First-principles data

At the PBE level, Cu$_{2}$OSe (P$\bar{4}$m2) ((001)-plane biaxial strain: +0.8%) shows a lattice strain Δd/d$_{0}$ of the (001) planes of -0.659 %.
According to PBEsol, Fe$_{3}$Co (P4/mmm) ((001)-plane biaxial strain: +0.75%) has a lattice strain Δd/d$_{0}$ of the (001) planes of -0.857 %.
According to r2SCAN, GeSc$_{2}$Se$_{2}$Te$_{2}$ (I$\bar{4}$m2) ((001)-plane biaxial strain: -1%) has a lattice strain Δd/d$_{0}$ of the (001) planes of 0.293 %.
At the LDA level, TaAs (I4$_{1}$md) ((001)-plane biaxial strain: -2.25%) shows a lattice strain Δd/d$_{0}$ of the (001) planes of 2.510 %.
According to PBE, Sn$_{2}$CuPt (Pnnm) ((001)-plane biaxial strain: +3%) (remark: doubtful) has a lattice strain Δd/d$_{0}$ of the (001) planes of -3.433 %.
At the PBEsol level, Ti$_{2}$ZrPb$_{3}$O$_{9}$ (P4mm) ((001)-plane biaxial strain: -1%) shows a lattice strain Δd/d$_{0}$ of the (001) planes of 2.146 %.
According to PBE, CoMnLa$_{2}$Si$_{2}$ (P$\bar{4}$m2) ((001)-plane biaxial strain: -1%) has a lattice strain Δd/d$_{0}$ of the (001) planes of 1.556 %.
At the PBEsol level, GaIn$_{2}$As$_{3}$ (I$\bar{4}$m2) ((001)-plane biaxial strain: -1.5%) shows a lattice strain Δd/d$_{0}$ of the (001) planes of 1.545 %.